DFT results

We ran r²SCAN on Sc3InO6 (space group R3) and found that its formation energy is -3.31 eV per atom.

We ran HSE on CsBaCuO2 (space group Pnma) (temperature: 300) and found that its lattice thermal conductivity along c at 300 K by the Boltzmann equation in HSE06 is 1.73 W/(m K).

We ran r²SCAN+rVV10 on ZnSbAsO4 (space group Pbam, no. 55) and found that its magnetic moment is 0.00 μB per atom.

When Mg3TaO2N2 (space group R-3m, no. 166) is calculated with r²SCAN, the formation energy is -2.13 eV per atom.